Simulation summary

1. BaSrZrS$_{2}$Te$_{2}$ in Cmcm, No. 63: PBEsol (remark: doubtful: the cell and its end members may not have kept one structure) mixing energy relative to Ba$_{2}$ZrS$_{2}$Te$_{2}$ and Sr$_{2}$ZrS$_{2}$Te$_{2}$ in the I4/mmm structure 3.141 meV atom⁻¹
2. Ba$_{3}$SrZr$_{2}$S$_{4}$Te$_{4}$ in Amm2, No. 38: SCAN0 (remark: doubtful: it includes the strain energy of another functional's geometry) mixing energy relative to Ba$_{2}$ZrS$_{2}$Te$_{2}$ and Sr$_{2}$ZrS$_{2}$Te$_{2}$ in the I4/mmm structure 2.711 meV atom⁻¹